Calculated properties

monoclinic HfO2(001) film on an amorphous SiO2 substrate, Hf atom (bonded to 6 O at 1.90 to 2.79 Å; 2.4 Å from the defect's centre; 0.9 Å into the monoclinic HfO2 from the interface) at an O vacancy (charge +2; 2.5 Å into the monoclinic HfO2 from the interface) in a stack; PBEsol ΔSCF on HSE06 geometries (remark: atoms' shifts narrowly missed their lab check; one small model of the interface; the frozen core made Hf's shifts 21% too large in test molecules); core-level Hf 4f binding-energy shift (relative to the same atom without the defect): 0.76 eV; initial-state part of the Hf 4f shift (relative to the same atom without the defect): 0.74 eV; final-state (screening) part of the Hf 4f shift (relative to the same atom without the defect): 0.02 eV